DFT results

ωB97X-D3(BJ) run on product complex of the gas-phase protolysis MoO2(acac)2 + HI → MoO2(acac)I + Hacac, singlet; Hacac: acetylacetone (enol), acac: acetylacetonate finished: distance between the Mo and O atoms whose bond is broken in the reaction = 2.40 Å, MBO of the Mo–O bond that breaks in the reaction = 0.17, distance between the H and I atoms whose bond is broken in the reaction = 4.09 Å, MBO of the H–I bond that breaks in the reaction = 0.00, Mo-I internuclear distance for the bond formed in going from reactants to products = 2.68 Å, bond order (Mayer) of the Mo–I bond formed on going from reactants to products = 1.06
B3LYP-D4/C-PCM run on the third transition state in the aqueous cleavage of the Mo-O bond of MoO2(OH)-OMoO2OH (a cluster model of MoO3) by oxalic acid, 3 further explicit waters, etchant at 1 mol/L, a path on which the metal first binds the new group; at this point: Mo-O breaks finished: Mo(central)–O(leaving) bond length = 3.169 Å, imaginary frequency magnitude = 46 cm-1
ωB97X-D3(BJ) run on homogeneous gas-phase protolytic reaction between MoBr4 and H2O2 producing Mo(OOH)Br3 and HBr finished: interatomic distance R(Mo-O) of the newly created bond in the first product = 1.88 Å, Mo–O Mayer bond order in the first product (new bond) = 1.24, partial atomic charge (Hirshfeld) on Mo in product 1 = 0.55 e, length of the newly formed H–Br bond in the second product = 1.42 Å, second-product Mayer bond order for the newly created H–Br bond = 0.99